Within r2SCAN+rVV10, the band of the symmetric N-H stretch of weakly hydrogen-bonded NH2 bonded to Si (one mode per cell) on amorphous Si3N4 at surface coverages of 4.3 nm⁻² for NH2 and 4.3 nm⁻² for NH (slab model with a cell area of 1.2 nm²) (remark: such values missed their lab check in r2SCAN+rVV10; one small patch, and a learned potential made the glass; rough for a hydrogen-bonded group) is found to have a Morse-estimated fundamental ν01 of 3283 cm⁻¹.